## B4C in Cm
r²SCAN with HSE06 band edges results
p-type doping limit above the VBM: -0.58 eV
n-type doping limit (E_CBM − E_F): 2.33 eV

## Cu2BeSiTe4 in I-42m, No. 121
r²SCAN+rVV10 with HSE06 band edges results
p-type doping limit above the VBM: -0.24 eV
n-type doping limit (E_CBM − E_F): 0.70 eV

## barium metasilicate in R-3m, No. 166
r²SCAN with HSE06 band edges results
p-type doping limit above the VBM: 1.06 eV
n-type doping limit (E_CBM − E_F): 1.51 eV

## BaSnF6 in R-3
r²SCAN with HSE06 band edges results
remark: only lower bounds
p-type doping limit above the VBM: 0.62 eV
n-type doping limit (E_CBM − E_F): 0.88 eV

## antiperovskite Sr3SnO in Pm-3m, No. 221
r²SCAN+rVV10 with HSE06 band edges results
p-type doping limit above the VBM: -1.27 eV
n-type doping limit (E_CBM − E_F): -0.61 eV

## Ruddlesden-Popper Ba2SnO4 in I4/mmm
r²SCAN with HSE06 band edges results
p-type doping limit above the VBM: 0.77 eV
n-type doping limit (E_CBM − E_F): -0.02 eV

## Ba2CaAl2P4 in C2/m, No. 12
r²SCAN+rVV10 with HSE06 band edges results
remark: only lower bounds
p-type doping limit above the VBM: -0.61 eV
n-type doping limit (E_CBM − E_F): -0.81 eV

## CaBi2O4 in C2/m, No. 12
r²SCAN with HSE06 band edges results
p-type doping limit above the VBM: 1.20 eV
n-type doping limit (E_CBM − E_F): 0.14 eV

## HfOS in P213
r²SCAN with HSE06 band edges results
p-type doping limit above the VBM: 0.51 eV
n-type doping limit (E_CBM − E_F): 0.00 eV

## Sr2In2O5 in C2/m, No. 12
r²SCAN with HSE06 band edges results
p-type doping limit above the VBM: 0.92 eV
n-type doping limit (E_CBM − E_F): -0.32 eV

## ZnIn2Se2S2 in P1, No. 1
r²SCAN+rVV10 with HSE06 band edges results
p-type doping limit above the VBM: 0.95 eV
n-type doping limit (E_CBM − E_F): 0.07 eV

## ZrSnS3 in Pnma, No. 62
r²SCAN+rVV10 with HSE06 band edges results
p-type doping limit above the VBM: 0.14 eV
n-type doping limit (E_CBM − E_F): -0.19 eV